Computed values

MoTe2 (C2/m) was studied in r2SCAN, where its mass density equals 6.96 g/cm^3, its E_hull (compound itself excluded from the hull) equals 94 meV/atom, its E_coh per atom equals 3.60 eV atom⁻¹ and its total DOS at the Fermi energy equals 0.11 per eV per atom. Measurements on MoTe2 (2H (α), P63/mmc) find a density of 7.8 g/cm³. Measurements on MoTe2 (P63/mmc) find a cohesive energy of 4.05 eV per atom (heats of formation). ZrTiO4 (P2/c) was studied in r2SCAN, where its ΔHf equals -3.48 eV atom⁻¹. Experimentally, ZrTiO4 (Pbcn) has a formation enthalpy of -2024.1 kJ/mol (298 K). tetragonal MgGaAlSiN₄ (I-4, tetragonal) was studied in r²SCAN+rVV10, where its volume per atom equals 10.7 Å3/atom. orthorhombic RbSbSiO₅ (Pna2₁, orthorhombic) was studied in r2SCAN, where its mass density equals 4.52 g/cm^3, its E_hull (compound itself excluded from the hull) equals -59 meV/atom and its E_coh per atom equals 5.06 eV atom⁻¹. Within r2SCAN, K3Na2LiP18 (P1) is found to have a total magnetic moment per atom of 0.00 μB/atom. hexagonal YGa₂ (P6/mmm, hexagonal) was studied in r2SCAN, where its total magnetic moment per atom equals 0.00 μB/atom. Within r2SCAN, Ba2ScIrO6 (Fm-3m) is found to have a volume per atom of 13.5 Å3/atom. Within PBEsol, monoclinic Sn₅SiO₃ (P2₁, monoclinic) is found to have a volume per atom of 24.8 Å3/atom. Within r2SCAN, trigonal Ti₃Nb₂Al (P-3m1, trigonal) is found to have a volume per atom of 17.1 Å3/atom. hexagonal ZrN (P6₃/mmc, hexagonal) was studied in r2SCAN, where its mass density equals 7.24 g/cm^3, its E_hull (compound itself excluded from the hull) equals 24 meV/atom, its E_coh per atom equals 7.17 eV atom⁻¹ and its total DOS at the Fermi energy equals 0.34 per eV per atom. When ZrN (Fm-3m) is measured, the cohesive energy is 335 kcal/mol, or 7.26 eV per atom. When ZrN (fcc, Fm-3m) is measured, the density is 7.09 g/cm³. Within HSE06, thenardite-type Cd₂SiO₄ is found to have a density of states effective mass for electrons mde with the HSE06 hybrid functional of 0.33 m_e, an electron complexity factor (HSE06) of 1, a HSE06 electron effective mass along the lightest direction of 0.29 m_e, a me* (HSE06, heaviest direction) of 0.36 m_e, an assured electron Fermi-surface complexity factor Nv*K* at the HSE06 level of 1 and an assured m*_DOS,e (HSE06) of 0.33 m_e. The (331) surface of pyrochlore Lu2Ti2O7 (Fd-3m) was studied in r2SCAN, where its surface energy γ equals 1.29 J m-2.